r2SCAN predicts that a (100) slab of Ca2 O8 Rh3 (C2/m, No. 12) (top layer Ca, then 4 O) has a surface energy σ of 0.9 J m⁻².
r2SCAN with HSE06 band edges predicts that a vanadium vacancy (Vac_V) in Ba1 O21 V8 (P-1, No. 2) (atomic position 2i: 0.46, 0.18, 0.08) (remark: further charges may be stable) has a (−1/+1) charge transition level above the VBM of 0.78 eV and a (−1/+1) charge transition level below the CBM of 1.64 eV.
HSE06 gives an arsenic vacancy (V_As) in As1 Mg1 P1 Si1 (I2₁2₁2₁, No. 24) a (−1/0) charge transition level above the VBM of 1.17 eV and a (−1/0) charge transition level below the CBM of 0.72 eV.
r2SCAN gives a random substitutional alloy of Hf₀.₂₆₇Sc₀.₇₃₃Ru (Pm-3m, No. 221) a mean atomic volume of 16 Å³ per atom.
r2SCAN gives a (111) slab of Ga1 N1 Y3 (Pm-3m, No. 221) (top layer half a layer of N, then Y₃Ga) an outward relaxation of surface N atoms relative to the slab center of -0.35 angstrom.
r2SCAN+rVV10 with HSE06 band edges predicts that S on As's site in orpiment (As2S3) (P21/c) (site 4e at 0.1 0.31 0.23) (remark: further charges may be stable) has a (−1/+1) charge transition level above the VBM of 1.31 eV and a (−1/+1) charge transition level below the CBM of 1.42 eV.
r2SCAN+rVV10 with HSE06 band edges gives aluminum at the zinc position (Al_Zn) in ordered Mg₀.₅Zn₀.₅Te (P-4m2, No. 115) (under the most favorable growth conditions for the defect) (remark: further charges may be stable) a formation energy (charge +1, Fermi level at VBM) of -1.21 eV and a formation energy (charge -1, Fermi level at VBM) of 3.52 eV.
r2SCAN+rVV10 gives the (201) surface of K2SnBr6 (P4/mnc) (ending in half a plane of Br over half a plane of Br, half a plane of K2Br2, half a plane of Br, Sn, half a plane of Br and K2Br2, from the bulk band edges) an E_vac − E_VBM of 7.0 eV.
r2SCAN gives bismuth dissolved at low concentration in cubic titanium trialuminide (remark: it replaces Al; with a chemical potential of -0.22 eV for the replaced atom) a solution energy referenced to the solute's elemental chemical potential of 2.75 eV.
r2SCAN+rVV10 with HSE06 band edges gives tellurium at the antimony position (Te_Sb) in ordered Sb₂Se₁.₅S₁.₅ (Pmc2₁, No. 26) (2b position, fractional coordinates 0.5, 0.21, 0.62, optimal growth conditions for forming the defect) a formation energy (charge +1, Fermi level at VBM) of -0.51 eV, a formation energy (charge 0, Fermi level at VBM) of 0.77 eV and a formation energy (charge -1, Fermi level at VBM) of 1.61 eV.
r2SCAN predicts that a (001) slab of CrB-type ThCo (top layer ThCo, then ThCo) has an E_vac − E_F of 3.3 eV.
r2SCAN gives ordered AlSb₀.₁₂₅As₀.₈₇₅ (F-43m, No. 216) an energy above the convex hull of 20 meV per atom, an atomization energy per atom of 3.77 eV/atom, a mass per unit volume of 3.78 g/cm3 and a spin-orbit-corrected formation energy per atom of -0.561 eV/atom.
r2SCAN with HSE06 band edges predicts that Ge on Ga's site in zinc-blende GaAs (F-43m) (in the growth that favours it most) (remark: further charges may be stable) has a ΔH_f (E_F = E_VBM + E_g/2) of 0.36 eV.
r2SCAN with HSE06 band edges predicts that an interstitial lithium atom (Liᵢ) in Ca4 O19 P6 (P-1, No. 2) (under the most favorable growth conditions for the defect) (remark: further charges may be stable) has a ΔH_f (E_F = E_VBM + E_g/2) of 0.94 eV.
HSE06 predicts that a (110) slab of Co3 Rb2 S4 (Ibam, No. 72) (top layer Rb, then 2 S, from the bulk band edges) has an E_vac − E_CBM of 2.4 eV.
r2SCAN predicts that a (110) slab of Er5 Mg24 (I-43m, No. 217) (top layer 2 Mg, then ErMg₂) has a surface energy σ of 0.9 J m⁻².
r2SCAN+rVV10 with HSE06 band edges predicts that Br vacancy in C15H12Br2N2O3 (Cc) (site 4a at 0.09 0.27 0.56, in equilibrium with the phases into which the crystal would decompose) has a formation energy (charge +1, Fermi level at VBM) of 2.32 eV, a formation energy (charge 0, Fermi level at VBM) of 1.68 eV and a formation energy (charge -1, Fermi level at VBM) of 4.39 eV.
r2SCAN+rVV10 with HSE06 band edges predicts that lithium at the cadmium position (Li_Cd) in ordered CdSe₀.₂S₀.₈ (R3m, No. 160) (on the 3a site, fractional coordinates 0, 0, 0.4) has a (−1/0) charge transition level above the VBM of 0.14 eV and a (−1/0) charge transition level below the CBM of 1.57 eV.
r2SCAN with HSE06 band edges gives lithium at the zinc position (Li_Zn) in Mg1 N2 Zn2 (P-3m1, No. 164) (equilibrated with the crystal's decomposition phases) a ΔH_f (E_F = E_VBM + E_g/2) of 0.62 eV.
r2SCAN predicts that a (010) slab of Ga1 La1 O1 Se2 (Pca2₁, No. 29) (top layer Se, then Ga) has an outward relaxation of surface Se atoms relative to the slab center of 0.20 angstrom.
r2SCAN predicts that a (011) slab of In1 Sc2 Zn5 (Amm2, No. 38) (top layer Zn, then In) has an E_vac − E_F of 4.1 eV.
r2SCAN with HSE06 band edges gives arsenic at the germanium position (As_Ge) in rutile germania (P4₂/mnm, No. 136) (under the most favorable growth conditions for the defect) (remark: further charges may be stable) a formation energy (charge +1, Fermi level at VBM) of -1.99 eV and a formation energy (charge -1, Fermi level at VBM) of 5.41 eV.
r2SCAN predicts that a (100) slab of barium digermanide (BaGe₂) (Pnma, No. 62) (top layer Ba, then Ge, from the bulk band edges) has an E_vac − E_VBM of 3.3 eV.
r2SCAN gives a (110) slab of rock salt scandium nitride (Fm-3m, No. 225) (top layer ScN, then ScN, from the bulk band edges) an E_vac − E_CBM of 3.2 eV.
r2SCAN with HSE06 band edges predicts that O vacancy in delafossite CuScO2 (R-3m) (in the growth that favours it most) (remark: further charges may be stable) has a ΔH_f (E_F = E_VBM + E_g/2) of 4.07 eV.
r2SCAN gives a complex of a silicon vacancy and arsenic at the silicon position (V_Si–As_Si) in zinc blende Si₀.₅Ge₀.₅ (ordered mixed crystal) (remark: As_Si–v_Si(0) can rearrange into a lower defect) a binding energy of the complex for As_Si⁺¹ + V_Si⁻¹ → (As_Si-V_Si)⁰ (positive if bound) of 0.40 eV.
r2SCAN gives a dilute Nb solute in IrPdB (Fdd2) (remark: it replaces Pd; with a chemical potential of -0.4 eV for the replaced atom) a solution energy referenced to the solute's elemental chemical potential of -1.47 eV.
r2SCAN gives a (100) slab of Sr₂P₄O₁₂·6H₂O (P-1, No. 2) (top layer Sr, then O, from the bulk band edges) an E_vac − E_CBM of 0.9 eV.
HSE06 gives a complex of yttrium at the aluminum position and magnesium at the aluminum position (Y_Al–Mg_Al) in α-aluminum oxide a (+1/+2) charge transition level above the VBM of 0.10 eV, a (+1/+2) charge transition level below the CBM of 8.01 eV, a (0/+1) charge transition level above the VBM of 0.40 eV, a (0/+1) charge transition level below the CBM of 7.70 eV, a (−1/0) charge transition level above the VBM of 1.09 eV and a (−1/0) charge transition level below the CBM of 7.02 eV.
r2SCAN with HSE06 band edges predicts that interstitial sodium (Naᵢ) in As1 Cd1 Na1 (Pnma, No. 62) (under the most favorable growth conditions for the defect) has a formation energy (charge +1, Fermi level at VBM) of 0.83 eV and a formation energy (charge 0, Fermi level at VBM) of 1.06 eV.
r2SCAN+rVV10 gives Pt1 S4 Se2 Ta2 (C2/m, No. 12) an overall nucleus-to-nucleus thickness of the 2D sheet of 3.52 angstrom, a stacking period per layer in the parent crystal of 6.00 angstrom and a closest interlayer contact distance of 3.50 angstrom.
r2SCAN predicts that the (100) surface of Ba4SrCa4 (I4/mmm) (ending in Ba over 2 Ca) has an outward relaxation of surface Ba atoms relative to the slab center of 0.24 angstrom.